First-principles data

Q: What does DFT-r2SCAN give for Gd3In5O12 (Ia-3d)?
A: The E_VBM − E_VBM(opposite spin) is 0.11 eV and the onset of opposite-spin states above the bottom of the conduction band is 0.09 eV.

Q: What does r2SCAN+U give for ScPuO4 (R-3m)?
A: The E_VBM − E_VBM(opposite spin) is 0.67 eV and the onset of opposite-spin states above the bottom of the conduction band is 1.09 eV.

Task: estimate the r2SCAN+U result for monoclinic O₆Si₂V (C2/c).
Answer: E_VBM − E_VBM(opposite spin) 1.57 eV and onset of opposite-spin states above the bottom of the conduction band 0.82 eV

Task: estimate the DFT-r2SCAN result for rhombohedral CmSb₅O₁₂ (R-3m).
Answer: E_VBM − E_VBM(opposite spin) 0.10 eV and onset of opposite-spin states above the bottom of the conduction band 0.02 eV

Task: estimate the r2SCAN+U result for orthorhombic H₂NaNpO₄ (P2₁2₁2₁).
Answer: E_VBM − E_VBM(opposite spin) 0.91 eV and onset of opposite-spin states above the bottom of the conduction band 0.36 eV

Task: estimate the r2SCAN+rVV10 result for Er6CoBr10 (P-1).
Answer: E_VBM − E_VBM(opposite spin) 0.13 eV and onset of opposite-spin states above the bottom of the conduction band 0.80 eV

Task: estimate the r2SCAN+U+rVV10 result for KCdMnCl6 (C2/c).
Answer: E_VBM − E_VBM(opposite spin) 0.49 eV and onset of opposite-spin states above the bottom of the conduction band 2.55 eV

Q: What does r2SCAN+U+rVV10 give for monoclinic I₆MgRbV (C2)?
A: The E_VBM − E_VBM(opposite spin) is 0.12 eV and the onset of opposite-spin states above the bottom of the conduction band is 1.34 eV.

Task: estimate the DFT-r2SCAN result for NaCeP2S6 (P-1).
Answer: E_VBM − E_VBM(opposite spin) 1.16 eV and onset of opposite-spin states above the bottom of the conduction band 0.73 eV

Task: estimate the r2SCAN+U+rVV10 result for Cu(NO3)2 (P-1).
Answer: E_VBM − E_VBM(opposite spin) 0.09 eV and onset of opposite-spin states above the bottom of the conduction band 1.29 eV

Q: What does r2SCAN+U+rVV10 give for Ni(H3PO4)2(H2PO4)2 (P-1)?
A: The E_VBM − E_VBM(opposite spin) is 0.04 eV and the onset of opposite-spin states above the bottom of the conduction band is 1.24 eV.

Task: estimate the r2SCAN+rVV10 result for Na3Bi2MnSe6 (P-1).
Answer: E_VBM − E_VBM(opposite spin) 0.07 eV and onset of opposite-spin states above the bottom of the conduction band 1.62 eV